- amorphous Al2O3 between W(110) electrodes, O atom (bonded to 3 Al at 1.85 to 1.86 Å; 4.0 Å into the amorphous Al2O3 from the electrode's outer plane) in a stack: r2SCAN ΔSCF (remark: atoms' shifts narrowly missed their lab check; one small model of the interface; the stack has a lower, rebuilt form; the oxide's binding energies are probably too high) core-level O 1s binding energy (from the Fermi level, calibrated to one measured line) 531.88 eV
- dissociation of an isolated AsCl<sub>2</sub>(SH) molecule into AsCl(SH) and Cl⁻ upon capture of a free electron: ωB97M-V//ωB97X-D3(BJ) (remark: not checked against measurements) thermochemical threshold energy at 0 K -0.45 eV
- reaction cyclo[CCCHCHCH]* → CCHCHCHC* on Mo(110) precovered with 10.7 O per nm², 1.12 nm² cell: harmonic transition-state theory on rev-vdW-DF2 (remark: this method missed its lab check on clean surfaces' barriers; the layer has a lower arrangement that the search missed; the barrier may be far too high, as the path may not begin at the reactant's lowest pose; the layer rearranges into a higher form than its reference, and a lower one may exist) log10 of the forward rate constant in s⁻¹ (200 °C) 2.9, log10 of the forward rate constant in s⁻¹ (300 °C) 4.7, log10 of the forward rate constant in s⁻¹ (400 °C) 6.0
- gaseous Nb(SH)⁻, quartet, anion of: (sulfanyl)niobium: ωB97X-D3(BJ) (remark: a ground state's spin is unsure) zero-point energy 0.216 eV
- Re_Ti in free-standing monolayer TiS<sub>3</sub>: r2SCAN+rVV10 (remark: depends on the cell's size; the carrier is lower when delocalised; such values missed their lab check) transition level above valence band (0/-1) 1.28 eV, transition level below conduction band (0/-1) -0.76 eV, transition level relative to the vacuum level (0/-1) -4.31 eV
- the intermediate in the aqueous cleavage of the Si-C bond of SiF3-CH3 (a cluster model of a low-k organosilicate) by acid hydrolysis with H3O⁺, 6 further explicit waters, etchant at 1 mol/L, associative path; at this point: adduct: B3LYP-D4/C-PCM Si-C distance (bond to the leaving group) 1.859 Å, Si-O distance (new bond) 1.685 Å, angle between the new bond and the bond to the leaving group 124 degrees
- diamond-cubic Ge (#227), Li at a substitutional site, charge -3, Li relaxed off the site, like an interstitial beside a vacancy, no free-carrier scattering, 1e20 defects/cm³: r2SCAN + T-matrix and Boltzmann transport (remark: this method missed its lab check on dopants that give free carriers; rough, as its electronic state depends on the k-points; rough, as an atom is too loosely held to be harmonic; sensitive to a small gap between the defect's levels) lattice thermal conductivity at 200 K 28.3 W/(m K), lattice thermal conductivity at 400 K 18.3 W/(m K), lattice thermal conductivity at 600 K 13.9 W/(m K)
- free-standing (110)-cut membrane of rutile-structured GeO<sub>2</sub> (P42/mnm) comprising 4 cationic layers, 2×1 cell, with 2 H2O taken up on each face per 36 Å² cell: r2SCAN+rVV10 (remark: not checked against measurements) effective coordination number in cation layer 1 (counted from the surface, mean of both faces) 6.0, effective coordination number in cation layer 2 (counted from the surface, mean of both faces) 6.0
- ordered In<sub>0.125</sub>Al<sub>0.875</sub>N (#8), Ni on the Al site, an ordered alloy, on the 2a site with 4 N neighbours at a mean 1.91 Å: HSE (remark: this method missed its lab check on levels) emission width at 300 K (electron capture at charge 0) 0.57 eV
- bare TiSi<sub>2</sub>(001) in the C54 phase, reaction Hf(OiPr)4 → C12H27HfO4* + H* (by C-H scission; Hf(OiPr)4 = tetraisopropoxohafnium), 1.57 nm² cell: optB88-vdW//r2SCAN+rVV10 (remark: not checked against measurements; the slab has a lower form) reaction energy (from the separated reactants to the adsorbed products) -3.20 eV
- amorphous InGaZnO4 (cooled at 270 K/ps), Zn atom (bonded to 4 O at 1.94 to 2.02 Å), defect-free, quenched sample 3: HSE06 on r2SCAN geometries (remark: such values missed their lab check; a learned potential made the glass) quadrupole coupling C_Q of ⁶⁷Zn -8.3 MHz
- amorphous In-Ga-Zn oxide (In:Ga:Zn = 3:1:2): DD-PBE0 (remark: a learned potential made the glass; larger cells give narrower gaps) calculated gap with tail states 2.98 eV
- amorphous Ga2O3, Ga atom (neighbours O at 1.93, 1.98, 2.02 and 2.03 Å; nearest metal Ga at 2.72 Å; 1.66 Å from the defect) with the most spin in its sphere at an O vacancy (charge +1; the missing O was bonded to 3 Ga; nearest metals Ga at 1.7 Å, Ga at 1.7 Å, Ga at 2.5 Å, Ga at 3.1 Å and Ga at 3.1 Å): r²SCAN (remark: not checked against measurements; a learned potential made the glass; this method's Ga and In couplings were 30 to 70% too small in two measured radicals; the isotropic part lacks core polarization; this form is never the stable one in HSE06) isotropic ⁶⁹Ga hyperfine coupling 2095 MHz, principal ⁶⁹Ga hyperfine value (smallest in size) 2041 MHz, principal ⁶⁹Ga hyperfine value (middle in size) 2043 MHz, principal ⁶⁹Ga hyperfine value (largest in size) 2201 MHz
- perovskite-type SrTiO<sub>3</sub> in which zirconium replaces 1 of the titanium atoms in 4 formula units, (111) film at -2% biaxial strain, space group P1, pseudocubic axes a ≤ b ≤ c: r2SCAN+rVV10 (remark: not checked against measurements; for one orientation of the dopants; omits the quantum motion that keeps real SrTiO3 non-polar; includes local shifts around the defects) mean polar displacement of Ti along a 0.018 Å, mean polar displacement of Ti along b 0.008 Å, mean polar displacement of Ti along c 0.064 Å
- α-cristobalite SiO<sub>2</sub>(101) surface with 2.4 OSi(CH3)3 and 2.4 OH groups per nm², surface C atom (bonded to 3 H, and to C of the adsorbate; 1.1 Å below the adsorbate-free surface's top heavy atom) beside reacted acetylacetone (enol) (turned into C6H11O2 (with CH3 from the slab, on Si)), coverage 0.61 per nm²: PBEsol ΔSCF on r2SCAN+rVV10 geometries (remark: its lab check passed, but had no case like this; one of several forms of this termination; other products may be lower) core-level C 1s binding energy (from the vacuum level of the adsorbate-free surface, calibrated to one measured line) 289.11 eV
- amorphous Al<sub>2</sub>O<sub>3</sub> with 7.2 OH/nm², reaction C2H5S* + H* → EtSH at a full inhibitor layer of ethanethiol (bound by EtSH + OH* → C2H5S* + H2O; 4.5 per nm²), 1.11 nm² cell: transition-state theory on ωB97M-V//r2SCAN+rVV10 (remark: r2SCAN+rVV10 missed its lab check on layers' densities and losses; an unconfirmed saddle; one patch of a glass that a learned potential made; the slab has a lower form; with estimated vibrations) Arrhenius activation energy of the forward reaction (250 °C) 0.95 eV, log10 of the rate constant of the forward reaction in s⁻¹ (250 °C) 4.3, log10 of the reverse rate constant in s⁻¹ (250 °C) 11.1
- Rh (Fm-3m), free-standing 1.1 nm thick (111) film, 5 atomic layers, with 8 N atoms/nm² adsorbed in an ordered layer on the top face: PBEsol on rescaled r2SCAN geometries (remark: this method missed its lab check on elements' work functions) work function (mean of the top and bottom faces) 5.66 eV
- amorphous oxide with a metal composition of In:Ga:Zn = 1:3:6, Zn atom (bonded to 4 O; 1.94 Å from the defect) at an O vacancy (charge +2; the missing O was bonded to 1 Ga and 3 Zn; nearest metals Zn at 1.9 Å, Zn at 2.4 Å, Ga at 2.8 Å, Zn at 3.0 Å and Zn at 3.1 Å): r²SCAN (remark: not checked against measurements; a learned potential made the glass; without the cell's charged background, about 0.2 eV higher per unit of positive charge; with the core hole its sign may differ) initial-state Zn 1s binding-energy shift (relative to its element's mean in the defect-free film) 0.56 eV, initial-state Zn 1s binding-energy shift (relative to the same atom without the defect) 0.31 eV
- ordered Ga<sub>0.125</sub>Al<sub>0.875</sub>N (#8), Mo on the Al site, an ordered alloy, on the 4b site with 4 N neighbours at a mean 1.89 Å: DD-RSH-CAM emission width at 300 K (electron capture at charge +2) 0.65 eV
- initially bare Si(100), with buckled dimers (p(2×2)), then modified (added HF: 1.7 per nm²), recoil ejection of F from the surface, kick along the outward normal to the F atom, which has 1 F-Si bond to the surface and is outermost, 1.18 nm² cell at 0 K: r²SCAN length of its F-Si bond to the surface (before the kick) 1.62 Å, Bader charge of the kicked F (before the kick) -0.86 e
- Ti6O (P-31c): rev-vdW-DF2 (remark: not checked against measurements) harmonic free energy of formation at 200 °C (from solid Ti and O2 gas at 1 bar) -0.791 eV/atom, harmonic free energy of formation at 300 °C (from solid Ti and O2 gas at 1 bar) -0.774 eV/atom, harmonic free energy of formation at 400 °C (from solid Ti and O2 gas at 1 bar) -0.757 eV/atom
- amorphous oxide with a metal composition of In:Ga:Zn = 1:3:2, O atom (bonded to 2 Ga and 1 Zn at 1.87 to 2.01 Å), defect-free, quenched sample 2: LAK on r2SCAN geometries (remark: such values missed their lab check; a learned potential made the glass) quadrupole coupling C_Q of ¹⁷O 5.36 MHz
- beta-MgPd<sub>3</sub> (#221), (111) top surface, current along [10-1], single crystal with fully diffuse surfaces: r2SCAN + a Boltzmann size-effect model (remark: not checked against measurements; its bulk resistivity comes from a calculation that missed its lab check) thin-film resistivity at 295 K (5 nm thick) 18.5 μΩ cm, thin-film resistivity at 295 K (10 nm thick) 13.6 μΩ cm, thin-film resistivity at 295 K (20 nm thick) 11.0 μΩ cm
- removal of one neutral chlorine atom from gaseous SiFCl<sub>2</sub>I⁻ to leave SiFClI⁻: ωB97M-V//ωB97X-D3(BJ) (remark: not checked against measurements) dissociation energy at 0 K 2.72 eV
- decomposition SiH<sub>3</sub>N(CH<sub>3</sub>)<sub>2</sub>* → SiH<sub>2</sub>N(CH<sub>3</sub>)<sub>2</sub>* + H* over Ni-terminated δ-Ni<sub>2</sub>Si(100), indexed with b < a < c: optB88-vdW//rev-vdW-DF2 (remark: not checked against measurements) reaction energy (each species adsorbed separately) -0.29 eV
- hexagonal La2O3 (P-3m1), Sn migration by the interstitial mechanism, path: the lowest for long-range travel within one plane, charge +4: HSE (remark: a rival form or path lies close; not checked against measurements) lowest principal value of the saddle's elastic dipole less the ground state's orientation average (positive if it expands the crystal) 1.1 eV, middle principal value of the saddle's elastic dipole less the ground state's orientation average (positive if it expands the crystal) 6.7 eV, highest principal value of the saddle's elastic dipole less the ground state's orientation average (positive if it expands the crystal) 9.8 eV
- decomposition of adsorbed Ti(CH3CH(CH2)CH3)I3 to adsorbed TiI3 and CH3CH(CH2)CH3 on the aluminum-terminated (110) surface of γ-TiAl: rev-vdW-DF2 (remark: this method puts whole depositions too far uphill) reaction energy (each species adsorbed separately) 0.04 eV
- interstitial H atom in the vicinity of the a-HfO<sub>2</sub>/a-SiO<sub>2</sub> interface, 5.5 Å into the amorphous HfO2 from interface 2, bonded to 1 O at charge +2, bonded to 3 Hf at charge -1: TASK (remark: one site in one model; the H stays a proton, with its electrons on the stack's own atoms; a charge may be bound only by the small cell; the same calculation in HSE06 missed its lab check) effective correlation energy U (charge +1) 6.15 eV
- copper (100) surface, bare before adsorption, with 3.9 × 10¹⁴ Cl atoms/cm² adsorbed, removal of one surface atom as CuCl2(g), 1.01 nm² cell: rev-vdW-DF2//r2SCAN+rVV10 (remark: not checked against measurements; an upper bound) removal energy (at the easiest site found, with any ligands taken from the surface) 4.42 eV
- K2Au3 (Immm), r2SCAN structure, axes a < b < c: r2SCAN+SOC + Boltzmann transport with a constant mean free path (remark: the same calculation in r2SCAN missed its lab check; so anisotropic that a polycrystal's value can lie far from the mean) apparent carrier density from the size of the mean Hall coefficient at 295 K 1.84 ×10²² cm⁻³, Hall mobility at 295 K per nm of mean free path 1.23 cm²/(V s)
- clean (100) surface of TiN, reaction [C4H7O]* + MoO2Cl2 → Cl* + [C4H7O]MoO2Cl* at a full inhibitor layer of butanal (bound by butanal → C4H7O* + ½ H2; 5.6 per nm²), 1.78 nm² cell, gas at 10 Pa: transition-state theory on optB88-vdW//r2SCAN+rVV10 (remark: not checked against measurements; from a constrained structure, not a true saddle; its electronic state is in doubt; the product can fall back, so it assumes a further step that takes 1 s; the top may be a constrained point on the way into the layer; with estimated vibrations) log10 of the net rate per site in s⁻¹, ignoring competing reactions (250 °C) -5.9, log10 of the net rate per site in s⁻¹, ignoring competing reactions (400 °C) -4.9, log10 of the net rate per site in s⁻¹, ignoring competing reactions (550 °C) -6.2
- bare Ru(0001), one impact of a neutral 35 eV Ar atom, incident along the normal, aimed at a point 0.1 Å from the middle of the widest gap between the top atoms, on a line that passes 1.46 Å from Ru at the top and 1.58 Å from Ru at the top, slab at 0 K: r2SCAN molecular dynamics (remark: one trajectory, not a mean) greatest depth of the Ar (below the host's highest atom, negative above it) 0.25 Å, closest approach of the projectile to any Ru atom 1.66 Å, greatest recoil energy of any of the slab's Ru atoms 6.36 eV